First-principles data

1. wurtzite GaN with B on 16.7% of the cation sites, (0001) film at +3% biaxial strain, one quasi-random Ga40B8N48 cell: r2SCAN+rVV10 (remark: the same calculation in HSE06 missed its lab check) calculated band gap (counting any defect levels) 2.06 eV
2. cubic diamond (carbon), substitutional copper (Cu(C)), charge +1, spin 1, about C3v symmetry, nucleus: C with 4 C at 1.53 to 1.55 Å, 3.86 Å from the atom with the most spin, mean of 3 alike: r2SCAN on HSE06 geometries net spin on the atom (in its Voronoi cell) 0.028 electrons